Relaxed structures from a DFT study of a free-standing (201) film of 12 cation layers cut from antipolar orthorhombic (Pbca) Hf0.5Zr0.5O2; indexed on a 10.0 × 5.2 × 5.1 Å cell, Hf and Zr in alternate planes, bare

They can include metastable forms, forms that only their symmetry keeps from distorting, and reference structures, such as a clean host or a free molecule. Many lattices were held, and may come from another functional. Learned potentials proposed many of the starting structures, and made any amorphous part.

A film (24 Hf, 96 O and 24 Zr atoms), relaxed in r2SCAN+rVV10:
144
Lattice="5.2385 0 0 0 14.248 0 0 0 35.1" pbc="T T F"
O 2.599 5.355 7.002
O 2.524 12.506 7.065
O 3.917 9.128 7.408
O 3.875 1.986 7.52
Hf 2.79 0.111 7.844
O 1.41 1.726 7.809
O 1.398 8.827 7.787
Zr 2.612 10.564 7.825
Zr 2.636 3.564 7.891
Hf 2.828 7.247 7.871
O 4.711 6.88 8.468
O 4.574 14.108 8.76
O 4.039 11.086 9.2
Zr 5.167 1.98 9.263
O 4.113 3.948 9.277
Zr 5.12 9.04 9.308
O 2.075 6.328 9.414
O 1.354 3.722 9.509
O 1.386 10.818 9.505
O 1.879 13.76 9.462
Hf 0.198 5.593 9.823
Hf 0.183 12.547 9.795
O 3.158 8.637 9.9
O 3.265 1.84 10.455
O 0.458 7.704 10.745
O 0.632 1.301 11.096
Hf 2.825 3.794 11.243
O 3.87 5.678 11.202
Hf 2.863 10.888 11.227
O 3.964 12.849 11.161
Zr 2.434 0.198 11.422
Zr 2.431 7.333 11.359
O 4.712 10.136 11.523
O 1.291 12.472 11.527
O 1.332 5.301 11.596
O 2.025 9.386 12.211
O 4.547 3.585 12.363
O 3.876 0.417 12.948
O 1.974 2.978 12.883
O 3.977 7.53 12.937
Zr 5.058 5.652 13.072
Hf 0.183 9.083 13.129
Zr 5.048 12.727 13.098
Hf 0.173 1.926 13.155
O 1.352 0.084 13.251
O 1.279 7.203 13.283
O 3.232 11.685 13.25
O 0.602 11.085 13.935
O 3.245 5.416 14.147
O 3.996 2.185 14.727
O 0.636 4.799 14.727
O 3.881 9.3 14.694
Hf 2.795 0.337 14.839
Hf 2.798 7.438 14.781
Zr 2.456 3.721 14.943
Zr 2.445 10.867 14.947
O 1.253 1.853 15.028
O 1.364 8.988 15.033
O 4.563 13.463 15.069
O 1.945 12.911 15.619
O 4.574 7.182 15.9
O 3.876 3.996 16.515
O 1.948 6.64 16.471
O 3.995 11.106 16.495
Zr 5.067 2.117 16.622
Zr 5.07 9.217 16.559
Hf 0.19 5.518 16.713
O 3.247 1.019 16.823
O 1.381 3.656 16.827
O 1.263 10.796 16.841
Hf 0.193 12.667 16.753
O 0.635 0.426 17.422
O 3.255 9.016 17.678
O 4.001 5.785 18.273
O 0.628 8.423 18.277
Hf 2.813 11.023 18.347
O 3.882 12.893 18.259
Hf 2.809 3.923 18.387
Zr 2.451 0.224 18.541
Zr 2.448 7.324 18.478
O 4.567 2.801 18.629
O 1.257 5.445 18.585
O 1.376 12.583 18.605
O 1.955 2.259 19.201
O 4.565 10.778 19.482
O 1.944 10.226 20.03
O 3.984 0.453 20.067
O 3.873 7.588 20.072
Zr 5.076 5.721 20.158
Zr 5.065 12.822 20.153
Hf 0.179 2.003 20.319
Hf 0.176 9.104 20.261
O 1.262 0.141 20.406
O 3.255 4.641 20.373
O 1.377 7.256 20.373
O 0.627 4.025 20.953
O 3.222 12.604 21.165
O 3.898 2.237 21.817
O 3.971 9.356 21.849
O 0.613 12.003 21.85
Hf 2.792 7.515 21.945
Hf 2.803 0.357 21.971
Zr 2.439 3.788 22.029
Zr 2.43 10.961 22.001
O 1.358 1.911 22.163
O 4.593 6.463 22.217
O 1.256 9.024 22.152
O 1.927 5.855 22.737
O 4.644 0.054 22.891
O 3.951 4.14 23.505
O 3.91 11.216 23.573
O 2.092 13.554 23.577
Zr 5.051 2.108 23.742
Zr 5.053 9.242 23.678
O 1.251 3.762 23.899
Hf 0.205 5.646 23.857
O 1.345 10.839 23.938
Hf 0.243 12.799 23.872
O 3.25 8.139 24.003
O 3.078 1.737 24.356
O 0.645 7.601 24.645
O 0.539 0.806 25.202
Hf 2.817 3.847 25.278
Hf 2.802 11.14 25.305
O 3.972 5.718 25.591
O 4.498 9.928 25.638
O 4.005 12.87 25.595
O 4.695 3.114 25.686
Zr 2.501 0.399 25.792
O 1.492 5.492 25.823
Zr 2.546 7.46 25.837
O 1.419 12.602 25.898
O 1.954 9.58 26.339
O 2.093 2.56 26.634
Hf 0.21 2.192 27.228
Zr 0.015 5.875 27.209
O 4.017 0.612 27.313
O 4.028 7.714 27.292
Hf 0.17 9.328 27.256
Zr 5.231 13.123 27.275
O 1.254 7.453 27.58
O 1.298 0.31 27.692
O 5.143 11.181 28.034
O 5.22 4.084 28.098

A film (24 Hf, 96 O and 24 Zr atoms), relaxed in r2SCAN+rVV10:
144
Lattice="5.2385 0 0 0 14.248 0 0 0 35.1" pbc="T T F"
O 0.068 7.093 7.015
O 0.129 14.246 7.073
O 3.962 10.924 7.425
O 3.986 3.789 7.521
Zr 5.077 1.896 7.828
O 1.219 3.528 7.829
Zr 5.066 9.025 7.838
O 1.244 10.628 7.791
Hf 0.009 5.32 7.918
Hf 0.037 12.351 7.853
O 3.161 8.715 8.477
O 3.26 1.685 8.75
O 3.839 12.865 9.184
Hf 2.725 3.782 9.27
O 3.775 5.724 9.272
Hf 2.768 10.849 9.284
O 0.544 8.149 9.426
O 0.702 1.284 9.469
O 1.292 5.5 9.505
O 1.266 12.579 9.496
Zr 2.452 0.096 9.794
Zr 2.443 7.395 9.812
O 4.69 10.472 9.978
O 4.556 3.602 10.467
O 2.142 9.569 10.741
O 1.943 3.108 11.063
O 3.912 0.413 11.167
O 4.006 7.5 11.207
Zr 5.004 12.646 11.238
Zr 5.056 5.587 11.258
Hf 0.201 1.971 11.418
Hf 0.212 9.138 11.368
O 1.341 0.04 11.533
O 3.108 11.998 11.52
O 1.309 7.122 11.596
O 3.285 5.411 12.345
O 0.56 11.16 12.274
O 4.001 2.202 12.931
O 0.625 4.784 12.919
O 3.899 9.31 12.925
Hf 2.831 0.284 13.09
Hf 2.823 7.448 13.064
Zr 2.459 10.885 13.122
O 1.287 1.87 13.237
Zr 2.467 3.727 13.155
O 1.363 8.982 13.27
O 4.608 13.488 13.29
O 1.996 12.919 13.939
O 4.586 7.181 14.156
O 3.884 4 14.734
O 1.96 6.608 14.7
O 4.001 11.107 14.709
Zr 5.083 2.122 14.845
Zr 5.086 9.232 14.787
O 3.261 1.034 15.04
O 1.388 3.664 15.038
Hf 0.19 5.51 14.951
O 1.284 10.793 15.048
Hf 0.2 12.661 14.956
O 0.64 0.433 15.641
O 3.26 9.008 15.891
O 4.006 5.778 16.505
O 0.646 8.424 16.498
O 3.887 12.893 16.481
Hf 2.816 3.923 16.618
Hf 2.814 11.019 16.552
Zr 2.45 0.218 16.744
Zr 2.456 7.325 16.708
O 1.264 5.437 16.817
O 1.379 12.58 16.829
O 4.585 2.808 16.85
O 1.959 2.253 17.411
O 4.578 10.783 17.689
O 1.966 10.228 18.25
O 3.999 0.456 18.27
O 3.883 7.599 18.283
Zr 5.075 5.711 18.392
Zr 5.07 12.817 18.356
Hf 0.195 2.017 18.547
Hf 0.197 9.113 18.482
O 1.268 0.143 18.619
O 3.265 4.612 18.603
O 1.387 7.258 18.595
O 0.641 4.027 19.21
O 3.259 12.603 19.459
Hf 2.82 0.375 20.143
O 3.903 2.243 20.052
Hf 2.809 7.526 20.149
O 4.008 9.372 20.062
O 0.643 12.002 20.06
Zr 2.467 3.804 20.314
Zr 2.464 10.914 20.255
O 1.382 1.928 20.391
O 4.58 6.428 20.401
O 1.265 9.037 20.366
O 1.967 5.854 20.944
O 4.616 0.117 21.161
O 3.984 4.054 21.83
O 1.989 13.796 21.81
Zr 5.087 9.309 21.945
O 3.907 11.166 21.863
Zr 5.08 2.151 21.977
Hf 0.204 5.587 22.037
Hf 0.213 12.752 22.01
O 1.281 3.726 22.175
O 3.244 8.253 22.182
O 1.383 10.834 22.168
O 3.18 1.875 22.826
O 0.666 7.625 22.756
O 3.929 5.913 23.505
O 0.49 1.038 23.58
O 3.962 12.996 23.566
Hf 2.832 3.898 23.732
Hf 2.821 11.065 23.682
Zr 2.438 7.449 23.842
Zr 2.386 0.389 23.862
O 1.388 5.536 23.893
O 1.294 12.623 23.933
O 4.564 9.928 24.037
O 4.761 3.467 24.36
O 1.938 9.434 24.633
O 2.071 2.565 25.123
Zr 5.064 5.641 25.289
Zr 5.072 12.94 25.305
O 3.886 0.457 25.604
O 3.913 7.536 25.595
O 3.322 11.752 25.63
O 3.164 4.888 25.674
Hf 0.149 2.186 25.817
O 1.157 7.312 25.828
Hf 0.106 9.255 25.831
O 1.22 0.17 25.915
O 0.642 11.352 26.35
O 0.543 4.321 26.624
Hf 2.657 0.684 27.247
Hf 2.629 7.716 27.182
O 3.864 2.407 27.309
Zr 2.447 4.011 27.262
O 3.84 9.508 27.271
Zr 2.459 11.14 27.271
O 1.368 9.247 27.579
O 1.343 2.112 27.676
O 2.75 13.038 28.027
O 2.688 5.943 28.085

A film (24 Hf, 96 O and 24 Zr atoms), relaxed in r2SCAN+rVV10:
144
Lattice="5.2385 0 0 0 14.248 0 0 0 35.2" pbc="T T F"
O 2.888 12.7 7.008
O 3.807 2.054 7.612
O 3.7 9.176 7.636
O 1.238 8.985 7.699
Hf 2.823 0.177 7.902
O 1.332 1.785 7.937
Zr 2.373 10.904 7.874
O 0.516 11.656 7.874
Zr 2.456 3.497 8.111
O 1.692 5.487 8.054
O 4.244 6.373 8.181
Hf 2.572 7.518 8.293
O 4.523 14.21 8.956
Zr 5.08 9.304 9.152
O 4.004 3.874 9.417
Zr 5.076 1.942 9.459
Hf 0.152 5.543 9.531
O 3.811 11.063 9.466
O 1.879 13.734 9.493
Hf 0.174 12.486 9.686
O 1.276 3.594 9.774
O 1.027 7.462 9.867
O 1.403 10.616 9.851
O 3.468 8.176 9.998
O 3.223 1.835 10.618
O 0.617 1.262 11.241
O 3.885 5.709 11.176
Hf 2.815 3.824 11.344
O 3.956 12.825 11.261
Hf 2.824 10.937 11.375
Zr 2.426 0.119 11.485
O 1.349 5.447 11.48
Zr 2.473 7.287 11.568
O 1.252 12.478 11.574
O 4.609 9.975 11.68
O 1.963 9.273 12.215
O 4.554 3.596 12.443
O 3.87 0.409 13.041
O 1.925 3.081 12.99
O 4.027 7.504 13.021
Zr 5.082 5.6 13.086
Zr 5.048 12.751 13.128
Hf 0.177 1.91 13.24
Hf 0.179 9.124 13.285
O 1.363 0.069 13.353
O 1.263 7.185 13.361
O 3.229 11.696 13.393
O 0.621 11.096 14.015
O 3.253 5.422 14.18
O 3.989 2.197 14.804
O 0.634 4.837 14.803
O 3.87 9.295 14.808
Hf 2.807 0.33 14.926
Hf 2.812 7.425 14.891
Zr 2.447 3.733 15.024
O 1.257 1.861 15.109
Zr 2.445 10.885 15.075
O 1.378 8.983 15.154
O 4.575 13.48 15.168
O 1.958 12.921 15.747
O 4.567 7.192 16.011
O 3.878 4.013 16.593
O 1.956 6.635 16.56
O 3.998 11.114 16.603
Zr 5.064 2.125 16.702
Zr 5.069 9.226 16.674
Hf 0.189 5.522 16.803
Hf 0.19 12.688 16.845
O 3.248 1.037 16.915
O 1.379 3.668 16.908
O 1.256 10.806 16.953
O 0.634 0.445 17.523
O 3.254 9.026 17.787
O 4.002 5.794 18.366
O 0.63 8.424 18.378
O 3.885 12.908 18.358
Hf 2.812 3.934 18.472
Hf 2.813 11.04 18.451
Zr 2.453 0.239 18.632
Zr 2.453 7.33 18.581
O 4.571 2.817 18.714
O 1.258 5.454 18.676
O 1.378 12.599 18.707
O 1.958 2.275 19.293
O 4.567 10.789 19.581
O 1.944 10.237 20.13
O 3.985 0.469 20.16
Zr 5.077 5.73 20.25
O 3.875 7.597 20.169
Zr 5.069 12.839 20.248
Hf 0.18 2.019 20.408
Hf 0.178 9.116 20.362
O 1.265 0.159 20.501
O 3.256 4.652 20.462
O 1.381 7.264 20.471
O 0.628 4.038 21.046
O 3.225 12.618 21.261
O 3.902 2.251 21.91
O 3.974 9.367 21.946
O 0.616 12.018 21.945
Hf 2.795 7.526 22.044
Hf 2.806 0.372 22.065
Zr 2.443 3.801 22.12
Zr 2.432 10.976 22.098
O 1.259 9.035 22.25
O 1.361 1.926 22.255
O 4.596 6.473 22.311
O 1.931 5.867 22.833
O 4.648 0.068 22.984
O 3.954 4.152 23.597
O 3.913 11.228 23.669
O 2.096 13.567 23.672
Zr 5.054 2.121 23.834
Zr 5.057 9.255 23.776
O 1.255 3.774 23.991
Hf 0.208 5.658 23.952
O 1.348 10.853 24.034
Hf 0.247 12.814 23.967
O 3.255 8.151 24.1
O 3.081 1.749 24.449
O 0.649 7.613 24.74
O 0.543 0.819 25.295
Hf 2.821 3.859 25.371
Hf 2.806 11.154 25.401
O 3.975 5.73 25.686
O 4.501 9.941 25.735
O 4.009 12.883 25.691
O 4.699 3.127 25.779
Zr 2.505 0.412 25.886
O 1.496 5.504 25.918
Zr 2.55 7.472 25.932
O 1.424 12.616 25.995
O 1.957 9.593 26.435
O 2.097 2.572 26.727
Hf 0.213 2.205 27.321
Zr 0.019 5.888 27.304
O 4.021 0.625 27.408
O 4.032 7.726 27.387
Hf 0.174 9.34 27.352
Zr 5.235 13.136 27.371
O 1.258 7.465 27.676
O 1.301 0.324 27.787
O 5.148 11.194 28.132
O 5.223 4.097 28.192
